First-principles data

a fit to the RPA's screening (on r2SCAN's bands) gives Ba4BiAsO (I4mm) a screening wave vector of 1.14 Å⁻¹.